Formula & Case & Theory & Remark & log10 of the net rate per site in s⁻¹ at 150 °C, for this reaction in the absence of competing ones & log10 of the net rate per site in s⁻¹ at 250 °C, for this reaction in the absence of competing ones & log10 of the net rate per site in s⁻¹ at 350 °C, for this reaction in the absence of competing ones & log10 of the net rate per site in s⁻¹ at 450 °C, for this reaction in the absence of competing ones \\
\hline
OH-terminated amorphous SiO$_2$ (4.1 OH nm⁻²) & reaction C2H5O* + H2 → EtOH + H* at a full inhibitor layer of ethanol (bound by EtOH + OH* → C2H5O* + H2O; 3.4 per nm²), 1.45 nm² periodic slab, gas held at 10 Pa & transition-state theory on HSE06-D3(BJ)//r2SCAN+rVV10 & r2SCAN+rVV10 missed its lab check on layers' densities and losses; one patch of a glass that a learned potential made; the saddle covers only part of the step; the slab has a lower form & -23.2 & -18.2 & -14.8 & -12.4 \\